At the r2SCAN+rVV10 level, Fm-3m Al(110) on Fm-3m K2SnCl6(110) shows a shortest interatomic distance across the interface of 2.24 Å and an interface dipole potential of -0.254 eV.

According to r2SCAN+rVV10, Ti(10-10) on CdTe(110) has a shortest interatomic distance across the interface of 2.75 Å and an interface dipole potential of -0.266 eV.